Calculated properties

Formula; Symmetry; Case; Functional; Remark; Result
RbSbO3; #221; -; r2SCAN; doubtful; density of states within about 0.4 eV of the Fermi level 0.070 states/eV per atom
C15 Cu2Mg; -; neutral vacancy on the Cu sublattice, 24-atom host supercell; r2SCAN; -; density of states within about 0.4 eV of the Fermi level 0.361 states/eV per atom
WO2 (tungsten dioxide); #63; neutral vacancy on the W sublattice, 24-atom host supercell; PBEsol; -; density of states within about 0.4 eV of the Fermi level 0.828 states/eV per atom
SnSi3C2Ge2; Pmm2; As substituting for Ge (2-fold site), under +3% of biaxial strain in the (001) plane (on the ordered crystal's own axes), 1 in 8; LDA; -; density of states within about 0.4 eV of the Fermi level 0.233 states/eV per atom
WGe2 (tungsten digermanide); #139; Ta incorporated on the W sublattice, Ta doping level: 20%; MS2; -; density of states within about 0.4 eV of the Fermi level 0.317 states/eV per atom
ordered PtS0.25Se1.75; #6; As incorporated on the Se sublattice (site 5 of 5), As doping level: 7.14%; LDA; -; density of states within about 0.4 eV of the Fermi level 0.240 states/eV per atom
Ga4In2P3Sb3; #25; neutral In antisite on the Ga site (next to 4 P), 24-atom host supercell; PBE+D4; -; density of states within about 0.4 eV of the Fermi level 0.041 states/eV per atom
C54 titanium digermanide; -; Hf incorporated on the Ti sublattice, Hf doping level: 12.5%; r2SCAN; -; density of states within about 0.4 eV of the Fermi level 0.356 states/eV per atom
Sn2NbS3Se3; #156; -; optB88-vdW; -; density of states within about 0.4 eV of the Fermi level 0.243 states/eV per atom
AlGa3N3P; #156; Hg incorporated on the Ga sublattice (site 3 of 3), on 1 of 12 sublattice sites; LDA; -; density of states within about 0.4 eV of the Fermi level 0.069 states/eV per atom
Co3NiSi8; Pm-3m; neutral Ni-on-Si antisite, 24-atom cell; PBEsol; -; density of states within about 0.4 eV of the Fermi level 0.400 states/eV per atom
In2NAs; #156; Cd incorporated on the In sublattice (4-fold site), Cd doping level: 25%; PBEsol; -; density of states within about 0.4 eV of the Fermi level 0.228 states/eV per atom
Pt3Se2Te4; #8; Bi incorporated on the Te sublattice (site 1 of 4), Bi doping level: 8.33%; PBE; -; density of states within about 0.4 eV of the Fermi level 0.333 states/eV per atom
W3Ge2Si4; #42; neutral vacancy on the W sublattice (next to 2 Ge and 8 Si), 27-atom host supercell; PBEsol; -; density of states within about 0.4 eV of the Fermi level 0.187 states/eV per atom
ZrCu2MgC2; #123; neutral vacancy on the Cu sublattice, 24-atom host supercell; PBE; -; density of states within about 0.4 eV of the Fermi level 0.476 states/eV per atom
Pt5SbSi; #123; Ir incorporated on the Pt sublattice (11-fold site), Ir doping level: 20%; LDA; -; density of states within about 0.4 eV of the Fermi level 0.285 states/eV per atom
Al6NbTi; #65; -; LDA; -; density of states within about 0.4 eV of the Fermi level 0.339 states/eV per atom
MoTiN2; #187; Sb incorporated on the Mo sublattice, Sb doping level: 11.1%; vdW-DF-cx; -; density of states within about 0.4 eV of the Fermi level 0.347 states/eV per atom
Co4NbTi; #216; vanadium incorporated on the Nb sublattice, on 1 of 4 sublattice sites; PBEsol; -; "density of states within about 0.4 eV of the Fermi level 1.501 states/eV per atom; spin polarisation near the Fermi level -5.79 %"
MoTaSe4; #164; -; PBE+D3(BJ); -; density of states within about 0.4 eV of the Fermi level 0.353 states/eV per atom
Ta4C3Si; #194; As incorporated on the Si sublattice, As doping level: 25%; r2SCAN+D3(BJ); -; density of states within about 0.4 eV of the Fermi level 0.332 states/eV per atom
GaBNSb; #160; -; rev-vdW-DF2; -; density of states within about 0.4 eV of the Fermi level 0.128 states/eV per atom
fcc Ir; Fm-3m; neutral O interstitial, 27-atom cell; PBEsol; -; density of states within about 0.4 eV of the Fermi level 0.907 states/eV per atom
Ti3O5 (trititanium pentoxide); #63; -; r2SCAN; -; "density of states within about 0.4 eV of the Fermi level 0.411 states/eV per atom; spin polarisation near the Fermi level 73.12 %; largest spin moment on one atom 0.485 μB"
InGa2AsSb2; P3m1; Te substituting for Sb (next to 1 Ga and 3 In), 1 in 8; r2SCAN; -; density of states within about 0.4 eV of the Fermi level 0.114 states/eV per atom
Ta6ZrC7; #166; Mo incorporated on the Ta sublattice (site 1 of 3), Mo doping level: 16.7%; PBE; -; density of states within about 0.4 eV of the Fermi level 0.326 states/eV per atom
Hf3Si2; #127; Zr incorporated on the Hf sublattice (6-fold site), on 1 of 18 sublattice sites; vdW-DF2; -; density of states within about 0.4 eV of the Fermi level 0.676 states/eV per atom
Al2Ga4N5P; #156; -; rev-vdW-DF2; -; density of states within about 0.4 eV of the Fermi level 0.047 states/eV per atom
Al2CuCo; #123; -; PBE; -; "density of states within about 0.4 eV of the Fermi level 0.383 states/eV per atom; spin polarisation near the Fermi level -0.05 %; largest spin moment on one atom 0.521 μB"
CuSn3O4; P4mm; Al substituting for Sn (site 3 of 3), 8.33% Al; rev-vdW-DF2; -; density of states within about 0.4 eV of the Fermi level 0.129 states/eV per atom
Ti3TaGe2Si6; #5; -; PBEsol; -; density of states within about 0.4 eV of the Fermi level 0.299 states/eV per atom
WTa; #65; Mo incorporated on the W sublattice, Mo doping level: 25%; PBEsol; -; density of states within about 0.4 eV of the Fermi level 0.701 states/eV per atom